Simulation summary

We ran PBEsol+SOC on AgNi [Cmmm] and found that its net magnetic moment is 0.18 μB/atom.
We ran MACE-MPA-0 (machine-learned potential) on CoCu2 [Cmcm] and found that its volume is 11.6 Å³/atom.
We ran r²SCAN on Ba3GeO [Pm-3m] and found that its density is 5.369 g/cm³, its mean distance to the nearest neighbour is 2.907 Å, its lattice constant a is 5.370 Å and its mean distance from Ge to its 12 nearest neighbours is 3.797 Å.
When Ni3Pt [I4/mmm] is calculated with GGA-PBEsol, the density is 13.24 g/cm³, the mean distance to the nearest neighbour is 2.543 Å, the lattice constant a is 3.600 Å, the lattice constant c is 7.185 Å and the mean distance from Ni to its 12 nearest neighbours is 2.544 Å.
We ran r²SCAN on ordered Hf0.5Ti0.5Nb2 [Amm2] (1 + 1 superlattice) and found that its mean distance from Hf to its 14 nearest neighbours is 3.103 Å.
We ran GGA-PBEsol on Mo3MnSn2C2 [P3m1] and found that its net magnetic moment is 0.13 μB/atom.
We ran HSE on ordered KZr0.5Ti0.5O3 [Cm] (1 + 1 superlattice) and found that its mean electron effective mass is 1.49 m_e.
When hexagonal Gd2O3 [P-3m1] is calculated with r²SCAN, the formation energy is -3.74 eV/atom. Measurements on Gd2O3 (Ia-3) find a formation enthalpy of -1819.6 kJ/mol (298.15 K).